harmonic transition-state theory on r2SCAN+rVV10//rev-vdW-DF2 gives the surface reaction Al(CH3)2Cl* + ZrF4* → Al(CH3)2ClF* + ZrF3* on an Al-terminated (110) slab of D0_23 ZrAl3 (remark: the same calculation in rev-vdW-DF2 missed its lab check on barriers; only an estimate, as no saddle converged; further bonds break past the saddle) a log10 of the site-normalized forward rate constant in s⁻¹ at unit coverages, 200 °C of -2.2, a log10 of the site-normalized forward rate constant in s⁻¹ at unit coverages, 300 °C of 0.6, a log10 of the site-normalized forward rate constant in s⁻¹ at unit coverages, 400 °C of 2.5 and a log10 of the reverse reaction rate per site in s⁻¹ at unit coverages and 300 °C of 5.3.

r2SCAN on HSE06 geometries predicts that N_{B}–Be_{B} in hexagonal BN (at the measured lattice, charge 0, spin 1/2, about Cs symmetry, nucleus: N with 1 N at 1.38 Å and 2 B at 1.46 to 1.48 Å, 1.38 Å from the atom with the most spin) has a ¹⁴N nuclear quadrupole coupling constant of 5.20 MHz and a spin-up minus spin-down electron count in the atom's Voronoi cell of 0.074 electrons.

BEEF-vdW on rescaled rev-vdW-DF2 geometries gives Sc in place of one W atom in the top plane of the W(110) surface (remark: the same calculation in rev-vdW-DF2 missed its lab check on pure metals) an energy to replace one tungsten atom with scandium using the elemental solids as reservoirs of -1.02 eV and an energy of segregation from the corresponding site 4.4 Å deep to this site (negative if favorable) of -1.10 eV.

r²SCAN predicts that an In atom (neighbours O at 2.14, 2.18, 2.19, 2.41 and 2.43 Å; H at 1.78 Å; nearest metal Ga at 3.20 Å; 1.78 Å from the defect) at an O vacancy holding one H (charge -1; as H on metal; the missing O was bonded to 1 In, 1 Ga and 1 Zn; nearest metals Zn at 1.7 Å, In at 2.0 Å, Ga at 2.6 Å, Ga at 3.4 Å and Ga at 3.6 Å) in a-InGaZnO4 (cooling rate 3 K/ps) (remark: such values missed their lab check, which had only other elements; a learned potential made the glass; metals trap two of the electrons, and in HSE06 such forms are almost never as stable as charge +1) has a ¹¹⁵In NMR quadrupolar coupling parameter C_Q of -355 MHz and an asymmetry parameter η of the electric field gradient tensor of 0.16.

G0W0@ωB97X-D3(BJ)//ωB97X-D3(BJ) gives gaseous TiCl3(dmae) (name: trichloro(2-dimethylaminoethoxo)titanium) (remark: not checked against measurements) a binding energy of occupied level 7, counted from the highest, with levels of like energy grouped of 12.3 eV, a binding energy of occupied level 8, counted from the highest, with levels of like energy grouped of 12.6 eV, a binding energy of occupied level 9, counted from the highest, with levels of like energy grouped of 12.9 eV, a binding energy of occupied level 10, counted from the highest, with levels of like energy grouped of 13.8 eV, a binding energy of occupied level 11, counted from the highest, with levels of like energy grouped of 14.2 eV and a binding energy of occupied level 12, counted from the highest, with levels of like energy grouped of 14.9 eV.

harmonic transition-state theory on r2SCAN+rVV10//rev-vdW-DF2 predicts that the reaction RhCp(CO)2* + O* → RhCp(CO)* + CO2* on Rh(100) (remark: the same calculation in rev-vdW-DF2 missed its lab check on barriers; a ligand is bound by another atom than usual; an adsorbate's ring lies on the surface, and has nearly left its metal; only an estimate, as no saddle converged) has a log10 of the reverse reaction rate per site in s⁻¹ at unit coverages and 300 °C of 4.0.

RPBE//r2SCAN+rVV10 gives the etch step (*O)SiF3 + HCl(g) → *OH + SiClF3(g) (HCl breaking the last Si-O back bond; once the site has reacted with 2 HF) on amorphous SiO2 with 1.4 × 10¹⁴ free OH groups/cm² (at the Si atom initially coordinated to three F at 1.56, 1.57 and 1.58 Å and one O at 1.59 Å, breaking the 1.59 Å bond, 1.45 nm² supercell) (remark: r2SCAN+rVV10 missed its lab check on barriers; one patch of a glass that a learned potential made; one site of one small amorphous model; the surface is metastable, as it has a lower form) an energy barrier from the adsorbed reactants to the transition state of 1.61 eV, a barrier height relative to the separated reactants of 1.65 eV, a reverse activation barrier with respect to the adsorbed final state of 1.24 eV and an overall energy barrier (largest increase from any state to a subsequent one, including desorption) of 1.65 eV.

HISS gives an As dangling bond (backed by one As, one Ga and one In) near the interface of Al2O3 on As-terminated In0.5Ga0.5As(001) (1.4 Å into the In0.5Ga0.5As from interface 2, the lower As-terminated (001) face of In0.5Ga0.5As against Al2O3, total charge 0, reaction: As-H → H in one of that atom's back bonds) (remark: one path at one site in one model; the bonds that change differ from those named; the reactants have a lower arrangement; not checked against measurements) a forward energy barrier of 0.83 eV and an energy change of the reaction (products minus reactants) of -0.84 eV.

ωB97M-V/SMD//B3LYP-D4 predicts that the aqueous cleavage of the Hf-O bond of Hf(OH)3-OZr(OH)3 (a cluster model of doped or mixed HfO2) by OH⁻ (3 further explicit waters, etchant at 1 mol/L, hydrolysis) (remark: this method missed its lab check; includes the metal's uptake of water; the metal may hold too few waters; forms with a further bridge, which can be much lower, were left out) has a G_rel of the reactant complex (RC) at 25 °C, with the infinitely separated reactants set to zero of -137.3 kJ mol⁻¹ and a G(TS) − ΣG(isolated reactants) for Hf–O bond cleavage at 25 °C of -74.9 kJ mol⁻¹.

r2SCAN+rVV10 predicts that a single Mg adatom at an A step (with a square microfacet) of Ag(111) has an energy change for attachment to the step from the lower terrace, relative to the terrace site of -0.537 eV.

ωB97X-D3(BJ) gives gaseous TeCl(NEt2)⁻ (doublet, anion of: chloro(diethylamido)tellurium) a Hirshfeld charge on Te of -0.04 e, a Hirshfeld charge on Cl of -0.63 e, a sum of Hirshfeld atomic charges over the diethylamido ligand of -0.33 e, a Te Hirshfeld spin population of 0.69, a Cl Hirshfeld spin population of 0.08 and a NEt2 Hirshfeld spin population of 0.23.

r2SCAN+rVV10 predicts that the band of the umbrella of CH3 bonded to C (mixed with the wag of CH2 bonded to C and N; one mode per cell) at the reacting site after the step Si-H* + Hf(NEtMe)4 → Si-NEtMe* + HfH(NEtMe)3 on Si(100)-(2×1), with one H on each dimer atom (1.2 nm² cell) (remark: not checked against measurements; the product may have lower forms) has an out-of-plane IR intensity per cell of 14 km/mol.

RPBE//r2SCAN+rVV10 predicts that the reaction OH* + AcOH → OAc* + H2O (surface group's replacement) on hydroxylated bixbyite In2O3(111), with 3.4 bridging OH per nm² (1.78 nm² cell) (remark: not checked against measurements; no saddle was found; the barrier from the intact adsorbed state is unknown; the product isn't quite the equation's) has an overall energy barrier including desorption (largest rise from any state to a later one) of 0.00 eV.

r2SCAN on r2SCAN+rVV10 geometries gives the reaction Al-N + H2 → Al-H + H-N of one molecule with one Al-N bond in amorphous Al3O3N (at one 1.93 Å bond picked for a low product, with the attacked Al bonded to 2 O and 2 N, and the leaving N to 4 Al at angles of 100°, 107° and 107° to the bond) (remark: not checked against measurements; a learned potential made the glass; other bonds change too; the search is unsure in glasses with a metal) an E(pre-reaction complex) − E(empty glass) − E(free molecule) of 1.41 eV.

r2SCAN+rVV10 predicts that S-substituted anatase TiO2(001) (1.6 O per nm² replaced by S, starting from the bare surface) (periodic surface cell, 1.28 nm² in area) (remark: the starting surface has a lower form) has a mean net atomic charge (Bader) of added S with 2 Ti neighbours of -0.99 e and a ⟨d(S–Ti)⟩ for added S bonded to 2 Ti of 2.406 Å.

PBEsol on r2SCAN geometries gives interstitial W in a-SiN:H with 20 at.% H (charge 0 e, most stable site in each amorphous cell, cell-averaged) (remark: not checked against measurements; the glass is a bond-switching model) a solution energy relative to bulk W of 2.32 eV and an E_sol (ref. free W atom) of -6.82 eV.

rev-vdW-DF2 predicts that the reaction of adsorbed Ta(CH$_{3}$O)$_{4}$N with adsorbed H to form adsorbed Ta(CH$_{3}$O)$_{3}$N and CH$_{3}$OH on the N-terminated (10$\bar{1}$1) surface of ε-TaN (remark: the saddle is only one stage's, and another may be higher; a lower path, on which other bonds change too, may exist; a much lower path may exist; DFT didn't follow the whole path) has a Ta-O separation at the saddle point for the dissociating bond of 2.11 Å, an O-H separation at the saddle point for the nascent bond of 1.23 Å, an imaginary frequency of the transition state (magnitude, rigid slab) of 758 cm^-1, a q_Bader(ads) at the TS of -0.61 e and a change in forward activation energy on including zero-point energy of -0.05 eV.

r2SCAN+rVV10 predicts that the reaction Al-O + CH3OH → Al-OCH3 + H-O of one molecule with one Al-O bond in amorphous LaAlO3 (at one 1.75 Å bond picked as typical, with the attacked Al bonded to 4 O, and the leaving O to 2 Al and 2 La at angles of 85°, 121° and 126° to the bond) (remark: this method missed its lab check on reaction energies; a learned potential made the glass; other bonds change too; the search is unsure in glasses with a metal; the attacked bond doesn't fully break) has a reaction energy ΔE referenced to the isolated molecule and the bare glass, negative if favorable of 2.23 eV.

HSE predicts that Bi on Zr's site in monoclinic ZrO2 (P21/c) (net spin 0 μB at charge +1 and 1 μB at charge 0) (remark: one charge is never the lowest (negative U); such barriers missed their lab check, and real ones can be far lower) has a ΔE_b for e⁻ capture (Marcus), initial charge state +1 of 1.02 eV.

ωB97M-V/C-PCM//B3LYP-D4 predicts that the aqueous cleavage of the Ti-O bond of TiF3-OSi(OH)3 (a cluster model of a silicate of Ti) by acid hydrolysis with H3O⁺ (3 further explicit waters, etchant at 1 mol/L, hydrolysis) (remark: this method missed its lab check; the change with temperature is unreliable; the metal has fewer neighbors than in many solids, so may react far more easily than its film; the metal may hold too few waters; ωB97M-V's barriers on metals are below measured ones; forms with a further bridge, which can be much lower, were left out) has a log10 of the Eyring rate constant per bond (s⁻¹) at 80 °C and 1 M etchant of 4.8 and a log10 of the Eyring rate constant per bond (s⁻¹) at 160 °C and 1 M etchant of 4.8.

PBEsol ΔSCF on r2SCAN+rVV10 geometries gives a surface O atom (bonded to H and Si, and to In of the adsorbate; donating an H bond to N; level with the adsorbate-free surface's top heavy atom) beside intact adsorbed InMe3 on β-Si3N4(0001) with 6.0 OH and 6.0 NH per nm² (coverage 0.67 per nm²) (remark: its lab check passed, but had no case like this; the surface is metastable, as it has a lower form) an O 1s core-level binding energy (CLBE, from the surface's pre-adsorption vacuum level, aligned to one measured peak) of 537.99 eV.

PBEsol on HSE06 geometries gives Zr on Hf's site next to a vacancy of O in HfO2 (Pca21) (charge -1, spin 1/2, on the O site with 4 Hf at a mean 2.18 Å, about C1 symmetry, nucleus: Hf with 6 O at 2.04 to 2.22 Å, 3.36 Å from the atom with the most spin) (remark: the electron may be partly the host's own) a spin-up minus spin-down electron count in the atom's Voronoi cell of 0.094 electrons.

harmonic transition-state theory on rev-vdW-DF2 gives the elementary step CH3OH* → CH3O* + H* on C2H5-covered Ru(10-15) with 5.9 preadsorbed C2H5 per nm² (slab area 1.35 × 10⁻¹⁴ cm² per cell) (remark: this method missed its lab check on clean surfaces' barriers; the layer has a lower arrangement that the search missed; the search may have missed a lower arrangement of the layer; any barrier to entering the layer is left out) a log10 of the reactive sticking probability at 300 °C, assuming no blocking by the layer of -3.8.

harmonic transition-state theory on rev-vdW-DF2 predicts that the reaction Ni(CH2CHCH2)2* → Ni(CH2CHCH2)* + CH2CHCH2* on Ni/Si-terminated NiSi(111) precovered with 5.2 I per nm² (slab area 1.16 × 10⁻¹⁴ cm² per cell) (remark: this method missed its lab check on clean surfaces' barriers; the saddle has no imaginary mode on a rigid slab; the surface itself rearranges; may be too fast, as any rise to the separated fragments isn't counted) has a log10 of the reactive sticking probability at 300 °C, assuming no blocking by the layer of -1.4.

HSE gives gallium on the hafnium site near the interface of a-HfO2 on a-InGa3Zn2O8 (d = 0.8 Å from interface 2 into a-HfO2, local coordination 6 × O) (remark: one site in one model) a total spin magnetic moment (q = +1) of 0.00 Bohr magnetons, a distance from the Ga atom to its nearest bonded neighbor, O, in the +1 charge state of 1.803 Å and a q_IAO(Ga), charge state +1 of 1.06 e.

ωB97M-V/SMD//B3LYP-D4 with 12 explicit outer waters predicts that aqueous [Te(C4H3O6)(OH)4]⁻ (octahedral, singlet, ligand bound by 2 alcohol O, protonated at carboxyl O; ligand, in any protonation state: L-tartrate) has a total IAO charge on the outer water molecules of -0.23 e.

ωB97M-V/SMD//B3LYP-D4 gives the first transition state in the aqueous cleavage of the Nb-O bond of NbO(OH)2-ONbO(OH)2 (a cluster model of Nb2O5) by H3PO4 (3 further explicit waters, etchant at 1 mol/L, a path on which the metal first binds the new group; at this point: Nb-O forms) a Wiberg bond index of the Nb–O bond to the leaving group of 0.72 and a Wiberg bond index of the forming Nb–O bond of 0.07.

binary-encounter-Bethe (BEB) theory on G0W0 levels//ωB97X-D3(BJ) gives gaseous WOS (name: oxosulfidotungsten) (remark: not checked against measurements; a ground state's spin is unsure; spin-contaminated) a k_ion (Maxwellian electrons, k_BT = 2 eV) of 5.7e-16 m³/s, a k_ion (Maxwellian electrons, k_BT = 3 eV) of 3.8e-15 m³/s, a k_ion (Maxwellian electrons, k_BT = 5 eV) of 2.1e-14 m³/s and a k_ion (Maxwellian electrons, k_BT = 10 eV) of 9.2e-14 m³/s.

HSE predicts that Rh on Zn's site in MgZn7Se8 (F-43m) (an ordered alloy, on the 4b site with 4 Se neighbours at a mean 2.47 Å) has a FWHM at 300 K of the luminescence from hole capture by a centre of charge -1 of 0.29 eV.

rev-vdW-DF2 predicts that bond scission in adsorbed SiBr2I2 yielding SiBrI2* + Br* on the Si/Ti-terminated (131) plane of the C54 polymorph of TiSi2 (Miller indices for a < b < c) (remark: it probably has a faster way to split; an earlier saddle may be higher; a reactant or product has no intact minimum) has a Si-Br separation at the saddle point for the dissociating bond of 3.73 Å, an imaginary frequency of the transition state (magnitude, rigid slab) of 31 cm^-1 and a q_Bader(ads) at the TS of -1.13 e.

BEEF-vdW on rev-vdW-DF2 geometries predicts that an ordered monolayer of the carboxylic acid C13H23F3O2 (R-COOH → RCOO* + ½ H2, R = 12,12,12-trifluorododecyl) on bare Cu(100) surface (Γ = 3.16 molecules nm⁻², 1/cell) (remark: not checked against measurements) has a grafting energy per molecule from the vapour onto the ungrafted surface (favourable when negative) of -1.49 eV and a work function of the bare surface of 4.73 eV.

rev-vdW-DF2 predicts that the reaction Si2H6* → 2 SiH3* on Si-terminated IrSi(011) (axes b < a < c) precovered with 2.5 CH2CHCH2 per nm² (slab area 1.57 × 10⁻¹⁴ cm² per cell) (remark: this method missed its lab check on clean surfaces' barriers; the path may rise further; any barrier to entering the layer is left out; only an estimate, as no saddle converged) has an E_a,app (from the gas-phase reactant) of -0.12 eV.